Formula, Space group, Case, Theory, Result
MoS4Sn, Amm2, -, r2SCAN+rVV10, DOS within ~0.2 eV of EF 0.314 states/eV per atom
HfSe2TaTe2, P2/m, -, LDA, DOS within ~0.2 eV of EF 0.458 states/eV per atom
Mg3Cd2ZnSe6, P-4m2, -, PBEsol, "lowest ω_opt(Γ) (< 0 if imaginary) 33.00 cm^-1; ⟨ε∞⟩ 5.974; κl,avg (300 K) 5.257 W/(m·K); 300 K lattice thermal conductivity (LTC) transverse to the c axis 6.123 W/(m·K); phonon thermal conductivity along the c-axis at room temperature 3.523 W/(m·K); direction-averaged lattice contribution to the thermal conductivity at room temperature with every element isotopically pure 5.420 W/(m·K)"
AuCMo2, P6_3/mmc, in the Nb2AuC lattice, HSE06, DOS within ~0.2 eV of EF 0.518 states/eV per atom